Simulation summary

Calculations on monoclinic Pb3GeS4(100) surface in Pm with r2SCAN yield a surface energy γ of 0.14 J/m2. With r2SCAN, we obtain for trigonal LiMgAlF6 in P312 (temperature: 300) a lattice thermal conductivity κ_L in the c direction at room temperature from the phonon BTE with the r2SCAN functional of 8.12 W m⁻¹ K⁻¹. With HSE06, we obtain for orthorhombic Cu2Pt4SiB2S10 in Pmna a calculated band gap of 1.63 eV. Calculations on monoclinic Ge2SiAs2 in C2/m with r2SCAN0 yield an atomic volume of 24.8 Å^3/atom. Calculations on monoclinic CoAl5Te3O18 in C2/m with r2SCAN yield a net magnetic moment μ of 0.00 Bohr magnetons per atom. With r2SCAN+rVV10, we obtain for perovskite-type YRh3B(111) surface in Pm-3m a work function φ of 4.59 eV. With r2SCAN, we obtain for orthorhombic BaMo3S6 in Amm2 (remark: the magnetic order is undecided) a net magnetic moment μ of 0.20 Bohr magnetons per atom. With r2SCAN+rVV10, we obtain for monoclinic ordered CdSe1.5S0.5 in Pm an atomic volume of 24.2 Å^3/atom. With r2SCAN, we obtain for tetragonal ordered Cd0.75Zn0.25S in I-42m a ρ_calc of 4.63 g/cm^3, an E_compound − E_competing phases of 9 meV per atom and a crystal binding energy relative to isolated atoms of 2.91 eV atom⁻¹. Calculations on monoclinic ScGa2O4 in C2/m with HSE06 yield a net magnetic moment μ of 0.00 Bohr magnetons per atom. With r2SCAN, we obtain for trigonal PbSn2O6 in P321 a shear modulus G of 73 GPa and an elastic modulus (E) of 192 GPa. Calculations on orthorhombic LiLa2SbS5 in Pnma with r2SCAN yield a ρ_calc of 4.70 g/cm^3, an E_compound − E_competing phases of 88 meV per atom and a crystal binding energy relative to isolated atoms of 4.63 eV atom⁻¹. Calculations on 2H-SiC in P63mc with Boltzmann equation in r2SCAN yield an off-diagonal share of the lattice thermal conductivity at room temperature from r2SCAN Boltzmann transport of 0.00 %, a κ_L,max/κ_L,min at room temperature (r2SCAN, BTE) of 1.17, a κ_lat along the lowest-conductivity axis (T = 300 K, BTE, r²SCAN) of 428.96 W m⁻¹ K⁻¹, a mean relative phonon linewidth at room temperature (BTE, r2SCAN) of 0.10 %, an orientation-averaged phonon thermal conductivity at room temperature from r²SCAN Boltzmann transport calculations of 477.36 W m⁻¹ K⁻¹ and an isotropically averaged lattice contribution to the thermal conductivity for a crystallite size of 20 nm at room temperature (DFT, r2SCAN) of 34.3 W m⁻¹ K⁻¹. Experiment gives SiC (α, P63mc) a thermal conductivity of 490 W/(m K) (300 K). Calculations on cubic platinum pernitride in Pa-3 with r2SCAN yield a shear modulus G of 205 GPa and an elastic modulus (E) of 506 GPa. Calculations on orthorhombic beryllia in Pnma (compare: structure) with PBEsol against the same structure relaxed again yield a ΔE (PBEsol) with respect to the trial's reported lower-lying structure of 52 meV per atom. Calculations on Rb2SnCl2F2 in Pnma with r2SCAN+rVV10 yield an enthalpy of formation of -2.35 eV atom⁻¹.